compound; space group; case; functional; remark; hole effective mass mh* harmonically averaged over directions [m0]
calcium cadmium fluoride (CaCdF4); P4/mmm, tetragonal; under biaxial strain of +1.6% in the (100) plane; MS2; -; 2.041
GeHf2N4; Pm, monoclinic; -; PBE; doubtful; 2.275